DFT results

r2SCAN meta-GGA gives Zn4Pd2Ca3 in C2/m, No. 12 a Drude plasma energy ħΩ_p of 4.52 eV, an RMS Fermi velocity of 5.30 ×10⁵ m/s, an interconnect figure of merit ρλ of 14.4 ×10⁻¹⁶ Ω m², a lowest plasma frequency ω_p of 4.07 eV, a highest plasma frequency ω_p in any direction of 5.08 eV and a product of bulk resistivity and mean free path (ρ_0λ) along the optimal axis of 11.3 ×10⁻¹⁶ Ω m².

r2SCAN meta-GGA predicts that Nd2Ni2In in P4/mbm has a Drude plasma energy ħΩ_p of 3.63 eV, an RMS Fermi velocity of 4.16 ×10⁵ m/s, an interconnect figure of merit ρλ of 16.4 ×10⁻¹⁶ Ω m², a lowest plasma frequency ω_p of 3.31 eV, a highest plasma frequency ω_p in any direction of 4.20 eV and a product of bulk resistivity and mean free path (ρ_0λ) along the optimal axis of 13.3 ×10⁻¹⁶ Ω m².

r2SCAN meta-GGA predicts that Pt2Pd3Fe3 in Cmmm, No. 65 has a Drude plasma energy ħΩ_p of 5.75 eV, an RMS Fermi velocity of 5.94 ×10⁵ m/s, an interconnect figure of merit ρλ of 11.3 ×10⁻¹⁶ Ω m², a lowest plasma frequency ω_p of 5.64 eV, a highest plasma frequency ω_p in any direction of 5.90 eV and a product of bulk resistivity and mean free path (ρ_0λ) along the optimal axis of 9.98 ×10⁻¹⁶ Ω m².

r2SCAN meta-GGA predicts that CuPt2Ni7 in P-1, No. 2 has a Drude plasma energy ħΩ_p of 4.75 eV, an RMS Fermi velocity of 3.58 ×10⁵ m/s, an interconnect figure of merit ρλ of 10.8 ×10⁻¹⁶ Ω m², a lowest plasma frequency ω_p of 4.56 eV, a highest plasma frequency ω_p in any direction of 5.04 eV and a product of bulk resistivity and mean free path (ρ_0λ) along the optimal axis of 10.3 ×10⁻¹⁶ Ω m².